[PET-OMAD-S+D3(BJ) (machine-learned potential)] GaBNAs (P6̄m2), +2% uniaxial strain along [11-20], other dimensions held: energy relative to the unstrained cell = 7.193 meV/atom, uniaxial stress, positive in tension = 7.256 GPa
[DFT-PBE] Ba₂ZrTiO₆ (P4/mmm), -1.5% biaxial strain in the (110) plane, other dimensions held: energy relative to the unstrained cell = 8.300 meV/atom, mean in-plane stress, positive in tension = -6.178 GPa
[PET-MAD-S 1.6 (machine-learned potential)] Hf₂ZrNb₂N₅ (I4mm), -0.8% biaxial strain in the (100) plane: energy relative to the unstrained cell = 1.815 meV/atom, mean in-plane stress, positive in tension = -3.252 GPa
[DFT-PBEsol] PbTl₂GeTe₂, atomically thin sheet, +1.2% uniaxial strain along a shortest lattice vector: energy relative to the unstrained cell = 0.583 meV/atom, uniaxial stress, positive in tension = 0.646 N/m